Calculated properties

Formula	Space group	Theory	Result
GaIn7Sr2	P-4m2, tetragonal	r2SCAN	electrons per atom (filled shells, In 5s) 1.1; band centre from the Fermi level (filled shells, In 5s) -5.99 eV; electrons per atom (filled shells, In 5p) 2.3; band centre from the Fermi level (filled shells, In 5p) -3.11 eV; electrons per atom (filled shells, Ga 4s) 1.3; band centre from the Fermi level (filled shells, Ga 4s) -5.77 eV
BS2SeTl3	P2_1/m, monoclinic	r²SCAN+rVV10	electrons per atom (filled shells, S 3p) 4.5; band centre from the valence band top (filled shells, S 3p) -2.70 eV
Rb3(AsF6)F	P4/mbm	r2SCAN	electrons per atom (filled shells, F 2p) 5.6; band centre from the valence band top (filled shells, F 2p) -5.00 eV
C14H12O4S8	P-1, triclinic	r²SCAN+rVV10	electrons per atom (filled shells, S 3p) 3.8; band centre from the valence band top (filled shells, S 3p) -4.58 eV
La4Pd2Ru	C2/m, monoclinic	r2SCAN	electrons per atom (filled shells, La 5d) 2.1; band centre from the Fermi level (filled shells, La 5d) -1.92 eV; electrons per atom (filled shells, La 4f) 0.2; band centre from the Fermi level (filled shells, La 4f) -1.93 eV; electrons per atom (filled shells, Ru 4d) 7.4; band centre from the Fermi level (filled shells, Ru 4d) -2.06 eV
Al3MnSc3Sn2	P-62m, hexagonal	r2SCAN	electrons per atom (filled shells, Sc 3d) 1.9; band centre from the Fermi level (filled shells, Sc 3d) -1.85 eV; electrons per atom (filled shells, Mn 3d) 5.8; band centre from the Fermi level (filled shells, Mn 3d) -2.52 eV; electrons per atom (filled shells, Al 3p) 2.4; band centre from the Fermi level (filled shells, Al 3p) -3.40 eV
cobalt monoselenide	Pmmn, orthorhombic	r²SCAN+rVV10	electrons per atom (filled shells, Co 3d) 7.7; band centre from the Fermi level (filled shells, Co 3d) -2.74 eV; electrons per atom (filled shells, Se 4p) 4.6; band centre from the Fermi level (filled shells, Se 4p) -4.14 eV
AlNbTi	P6_3/mmc, hexagonal	r2SCAN	electrons per atom (filled shells, Ti 3d) 2.9; band centre from the Fermi level (filled shells, Ti 3d) -1.53 eV; electrons per atom (filled shells, Nb 4d) 4.4; band centre from the Fermi level (filled shells, Nb 4d) -1.88 eV; electrons per atom (filled shells, Al 3p) 2.4; band centre from the Fermi level (filled shells, Al 3p) -2.42 eV
CoLa2O6Rh	C2/m, monoclinic	r²SCAN+U	electrons per atom (filled shells, Rh 4d) 7.0; band centre from the Fermi level (filled shells, Rh 4d) -3.32 eV; electrons per atom (filled shells, O 2p) 4.9; band centre from the Fermi level (filled shells, O 2p) -3.41 eV
CCo6Ti2	Fm-3m, cubic	r2SCAN	electrons per atom (filled shells, Ti 3d) 2.9; band centre from the Fermi level (filled shells, Ti 3d) -2.85 eV; electrons per atom (filled shells, Co 3d) 7.9; band centre from the Fermi level (filled shells, Co 3d) -2.35 eV; electrons per atom (filled shells, C 2p) 3.4; band centre from the Fermi level (filled shells, C 2p) -6.44 eV
HfI2S2	C2/m, monoclinic	r²SCAN+rVV10	electrons per atom (filled shells, Hf 5d) 2.8; electrons per atom (filled shells, S 3p) 4.2; band centre from the valence band top (filled shells, S 3p) -3.23 eV; electrons per atom (filled shells, I 5p) 5.2; band centre from the valence band top (filled shells, I 5p) -1.87 eV
BrMo3S3	R-3, rhombohedral	r2SCAN	electrons per atom (filled shells, Mo 4d) 5.2; band centre from the Fermi level (filled shells, Mo 4d) -2.75 eV; electrons per atom (filled shells, S 3p) 4.4; band centre from the Fermi level (filled shells, S 3p) -3.96 eV; electrons per atom (filled shells, Br 4p) 5.2; band centre from the Fermi level (filled shells, Br 4p) -4.33 eV
ScNbMo14	Cmmm	r2SCAN	electrons per atom (filled shells, Sc 3d) 2.0; band centre from the Fermi level (filled shells, Sc 3d) -1.71 eV; electrons per atom (filled shells, Nb 4d) 4.2; band centre from the Fermi level (filled shells, Nb 4d) -2.34 eV; electrons per atom (filled shells, Mo 4d) 5.2; band centre from the Fermi level (filled shells, Mo 4d) -2.63 eV
Ru5Sc2Si2Zn	P4/mbm, tetragonal	r2SCAN	electrons per atom (filled shells, Sc 3d) 1.7; band centre from the Fermi level (filled shells, Sc 3d) -2.24 eV; electrons per atom (filled shells, Ru 4d) 7.6; band centre from the Fermi level (filled shells, Ru 4d) -2.37 eV; electrons per atom (filled shells, Zn 3d) 9.9; band centre from the Fermi level (filled shells, Zn 3d) -6.90 eV
Cl5La3O4Ti	Pnma, orthorhombic	r2SCAN	electrons per atom (filled shells, La 5d) 1.1; band centre from the valence band top (filled shells, La 5d) -2.30 eV; electrons per atom (filled shells, La 4f) 0.2; band centre from the valence band top (filled shells, La 4f) -1.45 eV; electrons per atom (filled shells, Ti 3d) 2.0; band centre from the valence band top (filled shells, Ti 3d) -2.60 eV
C10H8Cu3I3N2S	P-1, triclinic	r²SCAN+rVV10	electrons per atom (filled shells, N 2p) 2.8; band centre from the valence band top (filled shells, N 2p) -6.38 eV; electrons per atom (filled shells, H 1s) 0.6; band centre from the valence band top (filled shells, H 1s) -7.39 eV; electrons per atom (filled shells, Cu 3d) 9.8; band centre from the valence band top (filled shells, Cu 3d) -1.52 eV